- SiO2 on Si(001) (model 2), added Cl atom (bonded to 2 Si at 2.25 to 2.26 Å with an angle of 105°; 0.2 Å into the Si from the interface) at a regular Si-Si bond with added Cl (charge +1; 1.5 Å into the Si from the interface) in a stack: HSE (remark: one small model of the interface; the named bond stays whole, and another breaks) ground-state IAO charge of Cl -0.14 e